Calculated properties

Task: estimate the r2SCAN+rVV10 result for (2,4-dimethylpentadienyl)(ethylcyclopentadienyl)ruthenium adsorbed on bare Pt(111) (1.07 nm² cell) (remark: its electronic state is in doubt; the adsorbed molecule has a nearly broken bond).
Answer: supercell dipole moment change due to adsorption, positive when the positive end points to the vacuum 1.20 e Å, adsorption-induced change in work function, ΔW -2.05 eV, ZPE correction to E$_{ads}$ -0.08 eV and harmonic entropy change of adsorption, ΔS$_{ads}$(250 °C, 1 bar) -236 J/(mol K)

Task: estimate the r2SCAN+rVV10 result for H2 adsorbed on AlN(0001), with NH2 on three in four of the top Al atoms and NH3 on the rest, carrying the product of N-H* + RuCp2 → N-Ru(C5H5)* + CpH (1.00 nm² of surface per supercell) (remark: the polar slab has an unscreened field; the reference surface relaxed to a lower form).
Answer: supercell dipole moment change due to adsorption, positive when the positive end points to the vacuum 0.00 e Å, ZPE correction to E$_{ads}$ 0.05 eV and harmonic entropy change of adsorption, ΔS$_{ads}$(250 °C, 1 bar) -68 J/(mol K)